Simulation summary

| formula | space group | functional | remark | excess enthalpy over a mechanical mixture of I-42m BaSrHf2O6 and I-42m BaSrZr2O6 [meV/atom] |
|---|---|---|---|---|
| BaSrHfZrO6 | I-4 | DFT-PBE | doubtful: the cell and its end members may not have kept one structure | 0.092 |